{"formula": "monoclinic ZrO2", "case": "O self-interstitial next to interstitial H (O_i–H_i), charge +1, on the O site with 3 Zr at 2.05 to 2.16 Å, atom: Zr with 8 O at 2.08 to 2.29 Å, 2.2 Å from the defect", "xc": "HSE06 ΔSCF on r2SCAN geometries", "remark": "such values missed their lab check, which had only other elements", "change in zirconium 3d binding energy from its perfect-crystal value [eV]": 0.41}
{"formula": "a-ZrO2-coated a-Al2O3", "case": "Zr atom (bonded to 7 O at 2.02 to 2.28 Å; 3.0 Å from the defect's centre; 3.2 Å into the amorphous ZrO2 from the interface) at an O vacancy (charge +2; 1.7 Å into the amorphous ZrO2 from the interface) in a stack", "xc": "PBEsol ΔSCF on HSE06 geometries", "remark": "atoms' shifts narrowly missed their lab check; one small model of the interface; includes a wider rearrangement of the stack", "Zr 3d core-level shift with respect to the mean binding energy in the interior of a-ZrO2 without the defect [eV]": 0.49, "zirconium 3d chemical shift excluding final-state screening, referred to the average photoemission line inside the amorphous ZrO2 film without the defect [eV]": 0.50, "core-hole screening part of the zirconium 3d XPS peak shift from the mean position inside the defect-free amorphous ZrO2 layer [eV]": -0.01}
{"formula": "layer of (100)-oriented o-Hf0.5Zr0.5O2 with an amorphous SiO2 underlayer", "case": "Zr atom (bonded to 7 O at 1.97 to 2.67 Å; 2.6 Å from the defect's centre; 1.2 Å into the orthorhombic Hf0.5Zr0.5O2 from the interface) at interstitial H (charge +1; 0.4 Å into the orthorhombic Hf0.5Zr0.5O2 from the interface) in a stack", "xc": "PBEsol ΔSCF on HSE06 geometries", "remark": "atoms' shifts narrowly missed their lab check; one small model of the interface; the alloy is an ordered stand-in", "Zr 3d binding energy shift with respect to the same atom without the defect [eV]": 0.40, "initial-state contribution to the Zr 3d core-level shift relative to the same atom without the defect [eV]": 0.40, "Zr 3d ΔBE, final-state part (with defect minus without, same atom) [eV]": 0.00}
{"formula": "monoclinic HfZrO4", "sg": "Pc, #7", "case": "Zr monovacancy (VZr), polar orthorhombic phase, Hf and Zr in alternate (001) planes, charge -2, atom: Zr with 6 O at 2.00 to 2.27 Å, 3.8 Å from the defect", "xc": "PBEsol ΔSCF on r2SCAN geometries", "remark": "such values missed their lab check, which had only other elements", "change in zirconium 3d binding energy from its perfect-crystal value [eV]": -0.20}